DFT results

According to r2SCAN, the (10-10) surface of uranium tantalum carbide (UTaC2) in P6_3/mmc has a surface energy σ of 2.11 J/m^2.